## amorphous InGaZnO<sub>4</sub> (a-InGaZnO<sub>4</sub>), O atom (bonded to 2 In, 1 Ga and 1 Zn at 1.93 to 2.25 Å), pristine, quenched model 4
HSE06 on r2SCAN geometries results
remark: such values missed their lab check; a learned potential made the glass
¹⁷O QCC (C_Q): 2.43 MHz